Simulation summary

Calculations on the niobium-vacancy pair (NbZr–VO) in monoclinic ZrO2 (charge 0, spin 1/2, on the O site with 4 Zr at a mean 2.21 Å, about C1 symmetry, nucleus: Zr with 6 O at 2.04 to 2.25 Å, 3.46 Å from the atom with the most spin) with r2SCAN on HSE06 geometries (remark: hardly checked against measurements for such a metal; the isotropic part is numerically unsure by about 3 MHz; the isotropic part lacks core polarization; in a test radical the isotropic part was over 25% off the all-electron value) yield an a_iso(⁹¹Zr) of 5.65 MHz. With r2SCAN on HSE06 geometries, we obtain for the scandium-hydrogen pair (Sc_{Hf}–H_{i}) in HfZrO4 (Pc) (polar orthorhombic phase, Hf and Zr in alternate (001) planes, charge -1, spin 1/2, about C1 symmetry, nucleus: Zr with 7 O at 2.04 to 2.29 Å, 3.55 Å from the atom with the most spin) (remark: hardly checked against measurements for such a metal; this charge is never the stable one; much of the isotropic part may be the PAW potential's error; the isotropic part is numerically unsure by about 3 MHz; the orbital term is left out, and may be large; the isotropic part lacks core polarization; in a test radical the isotropic part was over 25% off the all-electron value) an a_iso(⁹¹Zr) of -8.94 MHz.